Formula & Case & Theory & Remark & Isotropic ¹⁴N hyperfine coupling a [MHz] & Axial ¹⁴N hyperfine coupling b (A∥ = a + 2b) [MHz] & Quadrupole coupling eQVzz/h of ¹⁴N [MHz] & Net spin on the atom (in its Voronoi cell) [electrons] \\
\hline
beta-Si3N4 & O_N-P_Si pair, charge -1, spin 1/2, on the N site with 3 Si at a mean 1.73 Å, about C1 symmetry, nucleus: N with 2 Si at 1.64 to 1.65 Å, 2.45 Å from the atom with the most spin & PBEsol on HSE06 geometries & this charge is never the stable one & 30.7 & 4.33 & -1.30 & 0.102 \\